At the LDA level, Hg substituting for Sb (site 2 of 3) in Ge2BiSb3Te8 (space group Cm) (1 in 9) shows a computed HOMO-LUMO gap of 0.000 eV. At the SevenNet-l3i5 (machine-learned potential) level, Cd3HgZn6S10 (space group Pm) shows an average volume per atom of 22.6 Å^3/atom. At the r2SCAN+D3(BJ)-ATM+SOC level, As substituting for Ru in B2 TiRu (space group Pm-3m) (1 in 16) (remark: doubtful: it includes the strain energy of another functional's geometry) shows an energy of substitution of 1.45 eV. At the r2SCAN+rVV10 level, a substitutional Pb impurity at the Sr site (Pb_Sr) in strontium tungstate (space group C2/c, no. 15) (1-in-4 replacement) shows a computed largest spacing between adjacent energy levels near the Fermi level of 4.359 eV and a computed HOMO-LUMO gap of 4.359 eV. At the HSE06 level, the BeZnS2(100) surface (space group Pna21, no. 33) (15.5 Å thick) shows a computed band gap of 4.33 eV. According to r2SCAN, the RbNiInCl6(11-20) surface (space group P312, no. 149) (12.7 Å thick) has a max. atomic spin moment m_s of 1.626 μB. According to r2SCAN, the L10 VRh(101) surface (10.8 Å thick) (remark: doubtful: the cells may differ in a second way, such as a distortion that only some of them made, so their differences needn't come from the stated change) has a surface energy of 2.33 J/m2. According to SevenNet-0 (machine-learned potential), neutral antisite Mg on the Zn sublattice (Mg_Zn) in ordered Mg0.875Zn0.125 (space group P-6m2, no. 187) (zinc-rich, 48 atoms/cell) has a formation enthalpy of 0.02 eV.